Calculations on the (101) surface of Zr2Rh in I4/mcm (4.2 Å film) with r²SCAN+SOC yield a mean density of states in a window of roughly ±0.2 eV centred on EF of 1.140 states/eV per atom.
With LDA, we obtain for the (100) GaSn surface in I4̄m2, no. 119 (11.1 Å film) a mean density of states in a window of roughly ±0.2 eV centred on EF of 0.509 states/eV per atom.
With PBEsol, we obtain for Hf₂CN in P4/mmm, no. 123 a mean density of states in a window of roughly ±0.2 eV centred on EF of 0.216 states/eV per atom and a mean magnitude of the group velocity on the Fermi surface of 9.057 10⁵ m/s.
Calculations on the (100) HfPtGe₂ surface in Pmn2₁, no. 31 (7.7 Å film) with PBEsol yield a mean density of states in a window of roughly ±0.2 eV centred on EF of 0.675 states/eV per atom.
With PBE, we obtain for the (101̄0) PdAuSn₂ surface in P3̄m1, no. 164 (11.0 Å film) (remark: doubtful: the k-mesh, or the interpolation on it, may be too coarse) a mean density of states in a window of roughly ±0.2 eV centred on EF of 0.523 states/eV per atom.
Calculations on Mo in Im-3m with PBE yield a mean density of states in a window of roughly ±0.2 eV centred on EF of 0.624 states/eV per atom and a mean magnitude of the group velocity on the Fermi surface of 7.852 10⁵ m/s.
With r2SCAN, we obtain for the (001) Pd₄Se surface in P4̄2₁c, no. 114 (8.5 Å film) a mean density of states in a window of roughly ±0.2 eV centred on EF of 0.659 states/eV per atom.
Calculations on the (010) HfNbC₂ surface in Pmmn, no. 59 (9.1 Å film) with LDA yield a mean density of states in a window of roughly ±0.2 eV centred on EF of 0.234 states/eV per atom.
With r2SCAN, we obtain for the (001) CrB-type TaB surface (9.4 Å film) a mean density of states in a window of roughly ±0.2 eV centred on EF of 0.250 states/eV per atom.
Calculations on a film, in (0001) orientation, of Ni (about 12 Å thick, with Au for the outermost Ni) with r2SCAN yield a mean density of states in a window of roughly ±0.2 eV centred on EF of 1.154 states/eV per atom, a spin polarisation near the Fermi level of -77.30 % and a largest atomic spin magnetic moment of 0.712 Bohr magnetons.
Calculations on the (001) TiTa₂N₃ surface in I4/mmm, no. 139 (6.5 Å film) with vdW-DF-cx yield a mean density of states in a window of roughly ±0.2 eV centred on EF of 0.662 states/eV per atom.
Calculations on the (010) FeNiB₂ surface in P2₁/m, no. 11 (6.0 Å film) with PBEsol (remark: doubtful) yield a mean density of states in a window of roughly ±0.2 eV centred on EF of 0.515 states/eV per atom.
Calculations on the (100) W₂MoSi₆ surface in Fmmm, no. 69 (6.8 Å film) with PBE yield a mean density of states in a window of roughly ±0.2 eV centred on EF of 0.687 states/eV per atom.
With LDA, we obtain for the (100) HfNb₃Ti₂C₆ surface in C2/m, no. 12 (6.6 Å film) a mean density of states in a window of roughly ±0.2 eV centred on EF of 0.246 states/eV per atom.
Calculations on the (112̄0) Nb₂BP surface in P6₃/mmc, no. 194 (8.4 Å film) with PBEsol yield a mean density of states in a window of roughly ±0.2 eV centred on EF of 0.601 states/eV per atom.
Calculations on the (101̄0) CoAl surface in R3̄m, no. 166 (6.2 Å film) with PBE yield a mean density of states in a window of roughly ±0.2 eV centred on EF of 0.968 states/eV per atom, a spin polarisation near the Fermi level of -34.67 % and a largest atomic spin magnetic moment of 1.071 Bohr magnetons.
With PBE, we obtain for a film, in (001) orientation, of TiAl₄ (about 10 Å thick ({310} on the underlying cubic axes), with Ni for the outermost Al) a mean density of states in a window of roughly ±0.2 eV centred on EF of 0.823 states/eV per atom.
With PBE, we obtain for a film, in (111) orientation, of TiH₂ (about 8 Å thick, with Cl for the outermost H) a mean density of states in a window of roughly ±0.2 eV centred on EF of 0.426 states/eV per atom.
Calculations on the (110) NiRu surface in P4/mmm, no. 123 (5.4 Å film) with r²SCAN+rVV10 yield a mean density of states in a window of roughly ±0.2 eV centred on EF of 1.503 states/eV per atom.
With rSCAN, we obtain for the (111) L12 AuCu₃ surface (8.6 Å film) a mean density of states in a window of roughly ±0.2 eV centred on EF of 0.292 states/eV per atom.
With PBE+D3(BJ), we obtain for CeTe3 in Cmcm (remark: doubtful) a mean density of states in a window of roughly ±0.2 eV centred on EF of 1.637 states/eV per atom.
Calculations on the (110) CsCl-type NiAl surface (8.2 Å film) with PW91 yield a mean density of states in a window of roughly ±0.2 eV centred on EF of 0.507 states/eV per atom.
Calculations on the (110) surface of ZrHfN2 in P4/mmm (11.3 Å film) with r2SCAN yield a mean density of states in a window of roughly ±0.2 eV centred on EF of 0.304 states/eV per atom.
Calculations on the (010) NiAl₃ surface in C2/m, no. 12 (5.6 Å film) with rev-vdW-DF2 yield a mean density of states in a window of roughly ±0.2 eV centred on EF of 0.576 states/eV per atom.
With rev-vdW-DF2, we obtain for the (001) Ta₂NbSi₆ surface in C222, no. 21 (6.6 Å film) a mean density of states in a window of roughly ±0.2 eV centred on EF of 0.864 states/eV per atom.
Calculations on the (110) RuIrSi₂ surface in P4/mmm, no. 123 (14.8 Å film) with r2SCAN yield a mean density of states in a window of roughly ±0.2 eV centred on EF of 0.425 states/eV per atom.
When Fe3Pt (Pm-3m) is measured, the ordered moment is 2.7 μB (ordered fcc, for Fe). Calculations on L12 Fe₃Pt in Pm3̄m, no. 221 with PBEsol yield a mean density of states in a window of roughly ±0.2 eV centred on EF of 1.106 states/eV per atom, a spin polarisation near the Fermi level of -45.39 % and a largest atomic spin magnetic moment of 2.620 Bohr magnetons.
Calculations on the (110) surface of HfTiGe2Si2 in F222 (4.4 Å film) with PBE yield a mean density of states in a window of roughly ±0.2 eV centred on EF of 0.600 states/eV per atom.
With SCAN, we obtain for the (001) B33 ZrNi surface (10.2 Å film) a mean density of states in a window of roughly ±0.2 eV centred on EF of 0.772 states/eV per atom.
Calculations on the (110) OsRuB₄ surface in Pmm2, no. 25 (4.9 Å film) with vdW-DF yield a mean density of states in a window of roughly ±0.2 eV centred on EF of 0.393 states/eV per atom.
With WC, we obtain for a film, in (100) orientation, of VO₂ (about 11 Å thick) a mean density of states in a window of roughly ±0.2 eV centred on EF of 0.433 states/eV per atom, a spin polarisation near the Fermi level of 95.51 % and a largest atomic spin magnetic moment of 1.250 Bohr magnetons.
Calculations on the (110) HfCo₂Si surface in P4/mmm, no. 123 (5.9 Å film) with PBEsol yield a mean density of states in a window of roughly ±0.2 eV centred on EF of 0.763 states/eV per atom.